Simulation summary

formula  system  method  remark  result
free-standing Hf0.5Zr0.5O2 slab (parent phase: polar orthorhombic Pca21, orientation: (100), cation layers: 6)  polar axis c, Hf and Zr in alternate planes, 1×2 cell, bare, doped with 1 La for Hf and 1 F for O per 51 Å² cell, dopants in the second cation layer at the face with the lower vacuum level before doping  one-shot HSE06 on r²SCAN+rVV10 orbitals and geometries  not checked against measurements  solution energy of La taking up hexagonal La2O3 and HF and giving off monoclinic HfO2 and H2O -0.719 eV per La
free-standing HfO2 slab (parent phase: polar orthorhombic Pca21, orientation: (010), cation layers: 6)  polar axis c, 2×1 cell, bare, doped with 2 La for Hf and 1 O vacancy per 53 Å² cell, dopants in the outermost cation layer at the face with the higher vacuum level before doping  PBEsol on r²SCAN+rVV10 geometries  not checked against measurements; includes a lasting rearrangement of the host  ΔE_sol(La) (hex. La2O3 in, monoclinic HfO2 out) -0.667 eV per La; doping-induced change in the work function difference between faces (initially higher vacuum-level face minus initially lower) -2.21 eV
free-standing ZrO2 slab (parent phase: polar orthorhombic Pca21, orientation: (010), cation layers: 6)  c is the polar axis, 2×1 cell, bare, 2 La substituting Zr plus 1 missing O per 54 Å² cell, in the film's middle layers  PBEsol on r²SCAN+rVV10 geometries  not checked against measurements; the doped film is only metastable  ΔE_sol(La) (hex. La2O3 in, monoclinic ZrO2 out) -0.093 eV per La; size of the change in the vacuum-level discontinuity caused by doping 0.57 eV